* monoclinic YCuSe$_2$ (space group #12): DFT (PBEsol) (remark: doubtful) static ε$_r$ 16.4
* trigonal AgAlSe$_2$ (space group #156), on the lattice of AgAlS2: r2SCAN+D3(BJ) static ε$_r$ 12.5